{"formula": "MgHgAuAlO4", "sg": "P2/m", "xc": "r2SCAN+rVV10", "density [g/cm³]": 9.02, "energy above competing phases [meV/atom]": -4, "cohesive energy [eV/atom]": 4.64}
{"formula": "ZrBiYO₄Cl₂", "sg": "I4mm", "xc": "r2SCAN+rVV10", "density [g/cm³]": 6.30, "energy above competing phases [meV/atom]": 54, "cohesive energy [eV/atom]": 5.86}
{"formula": "Ba2SrOs3Ir3B6", "sg": "Cmme", "xc": "r2SCAN meta-GGA", "density [g/cm³]": 9.85, "energy above competing phases [meV/atom]": 29, "cohesive energy [eV/atom]": 6.36, "states at Fermi level [per eV per atom]": 0.43}
{"formula": "LuC", "sg": "Fm3̄m", "xc": "r2SCAN meta-GGA", "density [g/cm³]": 10.59, "cohesive energy [eV/atom]": 6.18, "states at Fermi level [per eV per atom]": 0.66}
{"formula": "Sc3HfTe4", "sg": "P-3m1", "xc": "r2SCAN meta-GGA", "density [g/cm³]": 6.84, "energy above competing phases [meV/atom]": 142, "cohesive energy [eV/atom]": 4.57, "states at Fermi level [per eV per atom]": 0.77}
{"formula": "SnIn₃MgYN₆", "sg": "P3", "xc": "r2SCAN meta-GGA", "density [g/cm³]": 6.08, "cohesive energy [eV/atom]": 4.24}
{"formula": "delafossite copper aluminum dioxide", "sg": "R3̄m", "xc": "r2SCAN+U", "density [g/cm³]": 5.12, "measured": "density 5.104 g/cm³ (rhombohedral, X-ray)"}
{"formula": "AgTaO₃ (silver tantalate)", "sg": "R3̄c", "xc": "r2SCAN+rVV10", "density [g/cm³]": 9.32, "energy above competing phases [meV/atom]": -7, "cohesive energy [eV/atom]": 6.28, "measured": "AgTaO3 (perovskite type): density 9.244 g/cm³ (X-ray cell volume)"}
{"formula": "Sn₂GaGe₂", "sg": "I4̄", "xc": "r2SCAN+rVV10", "density [g/cm³]": 6.89, "energy above competing phases [meV/atom]": 209, "cohesive energy [eV/atom]": 3.41, "states at Fermi level [per eV per atom]": 0.38}
{"formula": "IrBi₆O₁₂", "sg": "R3̄", "xc": "r2SCAN meta-GGA", "density [g/cm³]": 9.44, "energy above competing phases [meV/atom]": 17, "cohesive energy [eV/atom]": 4.07}
{"formula": "Mn₃TlRbTe₄", "sg": "Pbam", "xc": "r2SCAN+rVV10", "density [g/cm³]": 5.62, "energy above competing phases [meV/atom]": 1, "cohesive energy [eV/atom]": 3.33}
{"formula": "ReWCaKO₈", "sg": "P2/c", "xc": "r2SCAN meta-GGA", "density [g/cm³]": 5.48, "energy above competing phases [meV/atom]": 20, "cohesive energy [eV/atom]": 5.88}
{"formula": "Sc₅Y₁₀TlK₁₄S₃₀", "sg": "C2/m", "xc": "r2SCAN meta-GGA", "density [g/cm³]": 3.14, "energy above competing phases [meV/atom]": 8, "cohesive energy [eV/atom]": 4.83}
{"formula": "AlRu₂Fe₂Si₃", "sg": "Pn3̄m", "xc": "r2SCAN meta-GGA", "density [g/cm³]": 7.67, "cohesive energy [eV/atom]": 5.39, "states at Fermi level [per eV per atom]": 0.183}
{"formula": "Be₂GeO₄", "sg": "Pmn2₁", "xc": "r2SCAN meta-GGA", "density [g/cm³]": 3.95, "cohesive energy [eV/atom]": 5.68, "measured": "Be2GeO4 (R-3): density 3.868 g/cm³"}
{"formula": "MgAl2Te4", "sg": "I-4", "xc": "r2SCAN+rVV10", "density [g/cm³]": 4.33, "energy above competing phases [meV/atom]": -19, "cohesive energy [eV/atom]": 3.45}
{"formula": "ThSn2O6", "sg": "Pca21", "xc": "r2SCAN meta-GGA", "density [g/cm³]": 8.04, "energy above competing phases [meV/atom]": 40, "cohesive energy [eV/atom]": 5.88}
{"formula": "Ta3WNi4B4", "sg": "Pm", "xc": "r2SCAN meta-GGA", "density [g/cm³]": 13.03, "energy above competing phases [meV/atom]": 5, "cohesive energy [eV/atom]": 6.87, "states at Fermi level [per eV per atom]": 0.45}
{"formula": "Hf₂In₃Cu₆LiO₁₂", "sg": "P3̄1m", "xc": "r2SCAN meta-GGA", "density [g/cm³]": 6.68, "energy above competing phases [meV/atom]": 42, "cohesive energy [eV/atom]": 5.11}
{"formula": "CdSiTe3", "sg": "P-31m", "xc": "r2SCAN+D4", "density [g/cm³]": 5.72, "states at Fermi level [per eV per atom]": 0.761}
{"formula": "TiAlO₃", "sg": "C2", "xc": "r2SCAN+U", "density [g/cm³]": 4.23, "energy above competing phases [meV/atom]": 52}
{"formula": "AlNa₅KAs₃", "sg": "P2₁/c", "xc": "r2SCAN meta-GGA", "density [g/cm³]": 2.67, "energy above competing phases [meV/atom]": 52, "cohesive energy [eV/atom]": 2.43}
{"formula": "Bi₃SnNa₂", "sg": "Pmn2₁", "xc": "r2SCAN+rVV10", "density [g/cm³]": 7.23, "energy above competing phases [meV/atom]": 75, "cohesive energy [eV/atom]": 2.41, "states at Fermi level [per eV per atom]": 0.25}
{"formula": "TiMoC2", "sg": "P63/mmc", "xc": "r2SCAN meta-GGA", "density [g/cm³]": 6.91, "cohesive energy [eV/atom]": 7.01, "states at Fermi level [per eV per atom]": 0.081}
{"formula": "Be₃Li₃As₂P", "sg": "P4/nmm", "xc": "r2SCAN meta-GGA", "density [g/cm³]": 3.02, "energy above competing phases [meV/atom]": 4, "cohesive energy [eV/atom]": 3.41}
{"formula": "Zn10Ni3O16", "sg": "Pmn21", "xc": "r2SCAN+U", "density [g/cm³]": 6.17}
{"formula": "P₂S₃ (diphosphorus trisulfide)", "sg": "P2/c", "xc": "r2SCAN+rVV10", "density [g/cm³]": 2.31, "energy above competing phases [meV/atom]": 29, "cohesive energy [eV/atom]": 3.45}
{"formula": "MgK₂Te₂", "sg": "Ibam", "xc": "r2SCAN+rVV10", "density [g/cm³]": 3.22, "energy above competing phases [meV/atom]": -24, "cohesive energy [eV/atom]": 2.97}
{"formula": "LuMnGa", "sg": "Pnma", "xc": "r2SCAN meta-GGA", "density [g/cm³]": 8.60, "energy above competing phases [meV/atom]": 17, "cohesive energy [eV/atom]": 3.94, "states at Fermi level [per eV per atom]": 0.34}
{"formula": "Ag6Al7O12", "sg": "P-31m", "xc": "r2SCAN meta-GGA", "density [g/cm³]": 6.39, "energy above competing phases [meV/atom]": 86, "cohesive energy [eV/atom]": 5.34, "states at Fermi level [per eV per atom]": 0.04}
{"formula": "CaTeO₃ (calcium tellurite)", "sg": "Pnma", "xc": "r2SCAN meta-GGA", "density [g/cm³]": 4.76, "energy above competing phases [meV/atom]": 32, "cohesive energy [eV/atom]": 4.68}
{"formula": "In₄AsSe", "sg": "P3̄m1", "xc": "r2SCAN+rVV10", "density [g/cm³]": 6.62, "energy above competing phases [meV/atom]": 44, "cohesive energy [eV/atom]": 3.02, "states at Fermi level [per eV per atom]": 0.25}